Computed values

According to r²SCAN, LaRu2B6 (space group Immm) has an atomic volume of 10 Å³/atom.